Simulation summary

Pb$_{4}$Fe$_{2}$RuIrSr$_{2}$ (C222) | r²SCAN (remark: doubtful) | formation enthalpy 0.0 eV/atom
Ta$_{2}$Ge (I4/mmm) | rVV10 | formation enthalpy -0.1 eV/atom
Ag$_{2}$LaBaSb$_{2}$ (P$\bar{3}$m1) | vdW-DF3-opt2 (remark: doubtful: it includes the strain energy of another functional's geometry) | formation enthalpy -0.8 eV/atom
In3GaAlAs5 (R3m, #160) | PET-MAD-S 1.6 (machine-learned potential) | formation enthalpy -0.4 eV/atom
Mg$_{3}$Se$_{2}$Te (Imm2) | HSE06 | formation enthalpy -1.3 eV/atom
NiAlCu2 (I-4m2) | PBEsol | formation enthalpy -0.3 eV/atom
PdMgSn (F-43m) | r2SCAN+D3(BJ)-ATM | formation enthalpy -0.6 eV/atom
Ta3Mo3Al2C4 (P3m1) | HSE06 (remark: doubtful: it includes the strain energy of another functional's geometry) | formation enthalpy -0.3 eV/atom
Zn$_{6}$S$_{5}$Se (P3m1) | HSE06 (remark: doubtful: it includes the strain energy of another functional's geometry) | formation enthalpy -0.9 eV/atom
ZrSrSi$_{2}$O$_{7}$ (C2) | r2SCAN+D3(BJ) | formation enthalpy -3.4 eV/atom
Cd3ZnSe4 (R3m) | SevenNet-0 (machine-learned potential) | formation enthalpy -0.6 eV/atom
geikielite (magnesium titanate) (R$\bar{3}$) | PBEsol | formation enthalpy -3.0 eV/atom; vs expt.: formation enthalpy = -1573 kJ/mol, or -3.2601 eV/atom (geikielite, rhombohedral, 298 K)
wurtz-stannite AgCd2GaSe4 (Pmn21) | PBEsol | formation enthalpy -0.5 eV/atom
ordered PbSi$_{0.5}$Ge$_{1.5}$ (Cm) | LDA | formation enthalpy 0.2 eV/atom
Zn$_{3}$HfAg$_{2}$ (P4/mmm) | LDA | formation enthalpy -0.2 eV/atom
TiTlAuAg$_{2}$O$_{4}$ (P$\bar{4}$2m) | r²SCAN | formation enthalpy -0.9 eV/atom
H$_{4}$CuO$_{2}$Br$_{2}$ (C2/m) | PBEsol (remark: not the ground state) | formation enthalpy -0.8 eV/atom
Ga$_{5}$In$_{2}$P$_{6}$Sb (R3m) | r²SCAN | formation enthalpy -0.4 eV/atom
ZrPdAgSn (F-43m) | HSE06 | formation enthalpy -0.5 eV/atom
Pb2Ge2PAs3 (C2) | PET-OMAD-S (machine-learned potential) | formation enthalpy 0.1 eV/atom
Nb$_{3}$ZrC$_{4}$ (I4/mmm) | r2SCAN+D3(BJ)-ATM | formation enthalpy -0.8 eV/atom
GaSrSi (I4$_{1}$md) | r²SCAN | formation enthalpy -0.5 eV/atom
CdZr$_{2}$ (P6$_{3}$/mmc) | HSE06 | formation enthalpy 0.0 eV/atom
Ga$_{2}$B$_{2}$AsP$_{3}$ (Pm) | r2SCAN+SOC | formation enthalpy -0.2 eV/atom
In2Ag2SnSb (P4mm) | PBEsol | formation enthalpy 0.0 eV/atom
GaAu2Sb (R-3m) | BEEF-vdW | formation enthalpy -0.1 eV/atom
Sn$_{2}$TaS$_{2}$Se$_{4}$ (P3m1) | HSE06 (remark: doubtful: it includes the strain energy of another functional's geometry) | formation enthalpy -0.5 eV/atom
Li4IrO4 (C2/m) | r²SCAN (remark: not the ground state) | formation enthalpy -1.5 eV/atom
ScInZr2O4 (Cmmm) | rMS-RPBEl | formation enthalpy -2.1 eV/atom
CuAuCaSi$_{2}$ (I$\bar{4}$m2) | r²SCAN | formation enthalpy -0.5 eV/atom
LaY2Cu (P4mm) | PBEsol | formation enthalpy 0.0 eV/atom
Zr3Ru (Immm) | RPA@r2SCAN | formation enthalpy -0.3 eV/atom